layered Ruddlesden-Popper perovskite Sr₂SnO₄, relaxed to zero stress, P42/ncm symmetry; r2SCAN+rVV10 (remark: not checked against measurements); Sn effective coordination number: 6; largest tin shift from the ideal position: 0.00 Å; largest oxygen shift from the ideal position: 0.31 Å